Computed values

1. RhSn (P213), +1% uniaxial strain along [110], other dimensions held: rSCAN (remark: doubtful) density of states within about 0.2 eV of the Fermi level 0.234 states/eV per atom
2. Pd₂GeSi (P2₁, No. 4): PBE density of states within about 0.2 eV of the Fermi level 0.308 states/eV per atom
3. FeNiB₂ (Amm2, No. 38), (001) in-plane biaxial strain of +1%: LDA density of states within about 0.2 eV of the Fermi level 0.445 states/eV per atom, mean Fermi velocity 3.102 10⁵ m/s, spin polarisation near the Fermi level 6.72 %, largest spin moment on one atom 1.097 μB
4. Ru₃Ag (Immm, No. 71): r2SCAN+rVV10 density of states within about 0.2 eV of the Fermi level 1.183 states/eV per atom, mean Fermi velocity 2.870 10⁵ m/s
5. MnSnO3 (R3c), at 2.5 GPa: r2SCAN (remark: doubtful) density of states within about 0.2 eV of the Fermi level 0.017 states/eV per atom
6. antiperovskite La₃InN (Pm3̄m, No. 221): LDA density of states within about 0.2 eV of the Fermi level 0.527 states/eV per atom
7. MnFeCo₂Ni₄ (Pmm2, No. 25), uniaxially strained by -1% along [100]: PBEsol density of states within about 0.2 eV of the Fermi level 1.007 states/eV per atom, spin polarisation near the Fermi level -28.56 %, largest spin moment on one atom 3.079 μB
8. B1 mercury sulfide, same cell size and shape as CdS: LDA density of states within about 0.2 eV of the Fermi level 0.449 states/eV per atom, mean Fermi velocity 6.225 10⁵ m/s
9. CoNiIn₅Sn (P4mm, No. 99), under 1.5 GPa pressure: PBEsol density of states within about 0.2 eV of the Fermi level 0.543 states/eV per atom, spin polarisation near the Fermi level 4.11 %, largest spin moment on one atom 0.542 μB
10. ZnSc₂S₄, 2D slab: PBE+D3(BJ) (remark: doubtful) density of states within about 0.2 eV of the Fermi level 0.335 states/eV per atom
11. B2 CoGa (Pm3̄m, No. 221), -3.6% [110] uniaxial strain, lateral dimensions fixed: AM05 density of states within about 0.2 eV of the Fermi level 0.572 states/eV per atom, mean Fermi velocity 2.896 10⁵ m/s, energy relative to the unstrained cell 15.44 meV/atom, uniaxial stress, positive in tension -13.54 GPa
12. TaMoSe4, sheet: RPBE density of states within about 0.2 eV of the Fermi level 0.574 states/eV per atom
13. PdAuAg₆ (P4/mmm, No. 123), uniaxially strained by -3% along [001]: r2SCAN density of states within about 0.2 eV of the Fermi level 0.219 states/eV per atom, energy relative to the unstrained cell 1.950 meV/atom, uniaxial stress, positive in tension -1.299 GPa
14. NbMo₂ (P3̄m1, No. 164), (0001) in-plane biaxial strain of +2.4%: PBEsol+SOC density of states within about 0.2 eV of the Fermi level 0.574 states/eV per atom
15. NbMoSe3S, sheet: GFN1-xTB (tight binding) density of states within about 0.2 eV of the Fermi level 0.752 states/eV per atom
16. Mo (Im-3m): r2SCAN density of states within about 0.2 eV of the Fermi level 0.566 states/eV per atom, mean Fermi velocity 8.262 10⁵ m/s